compound  symmetry  theory  remark  direct absorption edge (α = 1 μm⁻¹) [eV]  theoretical offset of the absorption onset above the band gap [eV]  direct absorption edge (α = 10 μm⁻¹) [eV]  linear absorption coefficient (direct transitions, 589 nm) [per μm]  ideal solar cell efficiency for a 0.5 μm thick absorber with direct absorption only [%]
C10H17N3O5S  P2_1, No. 4  r2SCAN+rVV10 shifted to the HSE06 gap  -  3.35  0.00  3.36  0.00  2.0
Na2ZnSnO4  P2/m, No. 10  r2SCAN shifted to the HSE06 gap  -  4.48  1.09  5.03  0.00  0.1
MgCd(NO2)4·2H2O  C2/c  r2SCAN shifted to the HSE06 gap  -  4.66  0.13  6.37  0.00  0.0
C5H8BF3N2  P2_1/m, No. 11  r2SCAN+rVV10 shifted to the HSE06 gap  -  5.86  0.69  5.90  0.00  0.0
K2ReF6  P-3m1  r2SCAN shifted to the HSE06 gap  -  4.19  0.09  8.10  0.00  0.0
Rb2U3ZrO12  R-3m, No. 166  r2SCAN shifted to the HSE06 gap + spin-orbit coupling  -  3.55  0.26  4.33  0.00  1.1
KCm(NH2)4  C2/c, No. 15  r2SCAN shifted to the HSE06 gap  -  3.95  0.18  5.20  0.00  0.1
KNiFeF6  P312, No. 149  r2SCAN+U shifted to the HSE06 gap  -  4.81  0.43  4.92  0.00  0.0
K3SbO4  P2/c, No. 13  r2SCAN shifted to the HSE06 gap  -  4.12  0.40  4.93  0.00  0.0
NaTlIBr  R3m, No. 160  r2SCAN shifted to the HSE06 gap + spin-orbit coupling  -  3.50  0.55  3.75  0.00  1.0
C15H26O3S  P1  r2SCAN+rVV10 shifted to the HSE06 gap  -  5.93  0.07  6.15  0.00  0.0
GaAl3N4  Cm, No. 8  r2SCAN shifted to the HSE06 gap  -  4.94  0.05  5.73  0.00  0.0
Pb2TiO(SeO3)2ClF  P2_1, No. 4  r2SCAN shifted to the HSE06 gap  -  4.05  0.31  4.76  0.00  0.1
C12H23PSe  P-1  r2SCAN+rVV10 shifted to the HSE06 gap  -  5.07  0.07  5.94  0.00  0.0
ZnAu2O4  I4_1/a, No. 88  r2SCAN shifted to the HSE06 gap  -  3.02  0.20  3.13  0.00  4.7
(N2H6)(HPO3F)2  C2/c, No. 15  r2SCAN+rVV10 shifted to the HSE06 gap  -  8.40  0.68  9.49  0.00  0.0
Na5AtBr4  C2/m, No. 12  r2SCAN shifted to the HSE06 gap + spin-orbit coupling  -  3.68  0.33  5.40  0.00  1.1
NH4ScF4  Pnma, No. 62  r2SCAN+rVV10 shifted to the HSE06 gap  -  9.29  0.49  9.40  0.00  0.0
Na4Sm3TmS8  R-3m, No. 166  r2SCAN shifted to the HSE06 gap  4f levels left out  3.78  0.68  3.89  0.00  0.6
CsTl(BH4)2  R-3m  r2SCAN shifted to the HSE06 gap  -  5.74  0.10  5.91  0.00  0.0
C26H24CoN2O12  P-1, No. 2  r2SCAN+rVV10 shifted to the HSE06 gap  -  3.64  0.17  5.20  0.00  0.8
C9H18N4O5  P21  r2SCAN+rVV10 shifted to the HSE06 gap  -  5.29  0.26  5.72  0.00  0.0
LiGa(NH2)4  P21/c  r2SCAN+rVV10 shifted to the HSE06 gap  -  4.90  0.10  5.95  0.00  0.0
NaLaScNbO6  C2/m, No. 12  r2SCAN shifted to the HSE06 gap  -  4.93  0.26  5.40  0.00  0.0